DFT results

With r2SCAN with HSE06 band edges, we obtain for N vacancy in Mg2NF (I41/amd) (remark: further charges may be stable) a unpaired electrons (charge +3) of 0.00, a unpaired electrons (charge +2) of 1 and a unpaired electrons (charge +1) of 0.00. With r2SCAN with HSE06 band edges, we obtain for the point defect Zn_Sc in C-type scandia (8a position with (x, y, z) = (0, 0, 0)) a unpaired electrons (charge +2) of 1, a unpaired electrons (charge +1) of 0.00, a unpaired electrons (charge 0) of 1 and a unpaired electrons (charge -1) of 0.00. Calculations on the point defect N_i in ordered Ga0.75Al0.25N (Pm, No. 6) with r2SCAN with HSE06 band edges (remark: further charges may be stable) yield a unpaired electrons (charge +3) of 0.00, a unpaired electrons (charge +2) of 1, a unpaired electrons (charge +1) of 2, a unpaired electrons (charge 0) of 1 and a unpaired electrons (charge -1) of 0.00. Calculations on the point defect N_S in ordered Hg0.5Cd0.5S (Pna21, No. 33) (4a position with (x, y, z) = (0.08, 0.62, 0.63)) with r2SCAN+rVV10 with HSE06 band edges yield a unpaired electrons (charge +3) of 2, a unpaired electrons (charge +2) of 1, a unpaired electrons (charge +1) of 0.00 and a unpaired electrons (charge -1) of 0.00. With r2SCAN with HSE06 band edges, we obtain for the point defect Ag_i in silver cobalt oxide (P63/mmc, No. 194) (remark: further charges may be stable) a unpaired electrons (charge +1) of 0.00 and a unpaired electrons (charge 0) of 1. Calculations on the point defect V_Si in silicon diselenide (P21/c, No. 14) (4e Wyckoff site, (x, y, z) = (0.16, 0.15, 0.28)) with r2SCAN+rVV10 with HSE06 band edges (remark: further charges may be stable) yield a unpaired electrons (charge 0) of 0.00, a unpaired electrons (charge -1) of 1 and a unpaired electrons (charge -2) of 0.00. Calculations on the point defect Ba_Cs in cesium hexafluoroantimonate (R-3, No. 148) with r2SCAN with HSE06 band edges yield a unpaired electrons (charge +1) of 0.00, a unpaired electrons (charge 0) of 1 and a unpaired electrons (charge -1) of 0.00. Calculations on Nb on W's site in La2WO6 (Pmn21) (site 4b at 0.17 0.73 0.99) with r2SCAN with HSE06 band edges (remark: further charges may be stable) yield a unpaired electrons (charge +1) of 0.00, a unpaired electrons (charge 0) of 1 and a unpaired electrons (charge -1) of 0.00. With r2SCAN with HSE06 band edges, we obtain for the point defect Al_Ti in barium titanium nitride Ba4TiN4 (P-1, No. 2) a unpaired electrons (charge +2) of 1, a unpaired electrons (charge +1) of 0.00 and a unpaired electrons (charge -1) of 0.00. Calculations on the point defect V_As in barium aluminum arsenide Ba3Al3As5 (R-3c, No. 167) (18e Wyckoff site, (x, y, z) = (0.63, 0, 0.25)) with r2SCAN+rVV10 with HSE06 band edges (remark: further charges may be stable) yield a unpaired electrons (charge +3) of 0.00, a unpaired electrons (charge +2) of 1, a unpaired electrons (charge +1) of 0.00, a unpaired electrons (charge 0) of 1 and a unpaired electrons (charge -1) of 0.00. Calculations on the point defect V_Ga in MgGa2GeN4 (I-42m, No. 121) with r2SCAN with HSE06 band edges yield a unpaired electrons (charge -2) of 1 and a unpaired electrons (charge -3) of 0.00. With r2SCAN+rVV10 with HSE06 band edges, we obtain for the point defect Mn_Ga in ordered GaSb0.75As0.25 (P-43m, No. 215) (remark: further charges may be stable) a unpaired electrons (charge -1) of 5. Calculations on the point defect F_S in iridium(III) sulfide (Pbcn, No. 60) (4c site (0, 0.55, 0.25)) with r2SCAN with HSE06 band edges (remark: further charges may be stable) yield a unpaired electrons (charge +1) of 0.00, a unpaired electrons (charge 0) of 1 and a unpaired electrons (charge -1) of 0.00. With r2SCAN+rVV10 with HSE06 band edges, we obtain for the point defect Sn_Bi in tetradymite-type Bi2Te2Se a unpaired electrons (charge 0) of 1 and a unpaired electrons (charge -1) of 0.00. Calculations on the point defect K_Ba in barium copper cadmium sulfide Ba2Cu2Cd2S5 (C2/m, No. 12) with r2SCAN with HSE06 band edges (remark: further charges may be stable) yield a unpaired electrons (charge 0) of 1 and a unpaired electrons (charge -1) of 0.00. Calculations on the point defect H_i in yttrium molybdate (Pba2, No. 32) with r2SCAN with HSE06 band edges yield a unpaired electrons (charge +1) of 0.00, a unpaired electrons (charge 0) of 1 and a unpaired electrons (charge -1) of 0.00. Calculations on the point defect La_Hg in rubidium mercury sulfide Rb2Hg3S4 (Ibam, No. 72) (8g (0, 0.34, 0.25)) with r2SCAN+rVV10 with HSE06 band edges yield a unpaired electrons (charge +1) of 0.00, a unpaired electrons (charge 0) of 1 and a unpaired electrons (charge -1) of 0.00. Calculations on the point defect v_Mg in BaAg2MgV2O8 (P-3, No. 147) with r2SCAN with HSE06 band edges yield a unpaired electrons (charge +2) of 0.00, a unpaired electrons (charge +1) of 1, a unpaired electrons (charge 0) of 2, a unpaired electrons (charge -1) of 1 and a unpaired electrons (charge -2) of 0.00. With r2SCAN+rVV10 with HSE06 band edges, we obtain for Sb on Sn's site in MgSnAsP (I212121) a unpaired electrons (charge +1) of 0.00, a unpaired electrons (charge 0) of 1 and a unpaired electrons (charge -1) of 0.00. With r2SCAN+rVV10 with HSE06 band edges, we obtain for Sr vacancy in rock-salt SrSe (Fm-3m) a unpaired electrons (charge -1) of 1 and a unpaired electrons (charge -2) of 0.00. Calculations on the point defect Nb_Ti in 1T-titanium disulfide with r2SCAN+rVV10 with HSE06 band edges yield a unpaired electrons (charge +1) of 0.00 and a unpaired electrons (charge 0) of 1. With r2SCAN with HSE06 band edges, we obtain for interstitial H in Rb2Li14Pb3O14 (Immm) (remark: further charges may be stable) a unpaired electrons (charge +1) of 0.00 and a unpaired electrons (charge 0) of 1. Calculations on interstitial O in Mg3ZnO4 (Pmmm) with r2SCAN with HSE06 band edges yield a unpaired electrons (charge 0) of 0.00, a unpaired electrons (charge -1) of 1 and a unpaired electrons (charge -2) of 0.00. Calculations on the point defect Bi_F in barium magnesium bismuth fluoride BaMgBiF (P4/nmm, No. 129) with r2SCAN+rVV10 with HSE06 band edges yield a unpaired electrons (charge +2) of 0.00, a unpaired electrons (charge +1) of 1, a unpaired electrons (charge 0) of 0.00 and a unpaired electrons (charge -1) of 1. Calculations on the point defect V_Ta in zinc tantalate (Pbcn, No. 60) (4c site (0, 0.78, 0.25)) with r2SCAN with HSE06 band edges yield a unpaired electrons (charge +3) of 2, a unpaired electrons (charge +2) of 1, a unpaired electrons (charge +1) of 0.00, a unpaired electrons (charge 0) of 1, a unpaired electrons (charge -1) of 2 and a unpaired electrons (charge -5) of 0.00. With r2SCAN+rVV10 with HSE06 band edges, we obtain for the point defect Mg_In in bismuth indium gallium sulfide BiIn2GaS6 (P21/m, No. 11) (2e Wyckoff site, (x, y, z) = (0.24, 0.25, 0.78)) (remark: further charges may be stable) a unpaired electrons (charge 0) of 1 and a unpaired electrons (charge -1) of 0.00. Calculations on the point defect V_Ga in Ga3Al2P3S3 (Pmm2, No. 25) (1a position with (x, y, z) = (0, 0, 0)) with r2SCAN with HSE06 band edges yield a unpaired electrons (charge +1) of 0.00, a unpaired electrons (charge -1) of 0.00, a unpaired electrons (charge -2) of 1 and a unpaired electrons (charge -3) of 0.00. Calculations on the point defect Ba_i in barium yttrium oxide Ba2Y2O5 (C2/m, No. 12) with r2SCAN with HSE06 band edges (remark: further charges may be stable) yield a unpaired electrons (charge +2) of 0.00 and a unpaired electrons (charge +1) of 1. Calculations on S vacancy in BaTeS3 (Pnma) (site 8d at 0.12 0.51 0.84) with r2SCAN+rVV10 with HSE06 band edges (remark: further charges may be stable) yield a unpaired electrons (charge +2) of 0.00, a unpaired electrons (charge +1) of 1 and a unpaired electrons (charge 0) of 0.00. With r2SCAN with HSE06 band edges, we obtain for the point defect N_O in indium gallium zinc oxide (Cmcm, No. 63) (8g (0.24, 0.51, 0.25)) a unpaired electrons (charge 0) of 1 and a unpaired electrons (charge -1) of 0.00. Calculations on the point defect V_F in C22H8F8 (P-1, No. 2) (Wyckoff 2i, at 0.49 0.99 0.35 in direct coordinates) with r2SCAN+rVV10 with HSE06 band edges yield a unpaired electrons (charge 0) of 1 and a unpaired electrons (charge -1) of 0.00. With r2SCAN with HSE06 band edges, we obtain for the point defect Be_i in wurtzite beryllium telluride a unpaired electrons (charge +2) of 0.00, a unpaired electrons (charge +1) of 1, a unpaired electrons (charge 0) of 0.00, a unpaired electrons (charge -1) of 1, a unpaired electrons (charge -2) of 0.00 and a unpaired electrons (charge -3) of 1.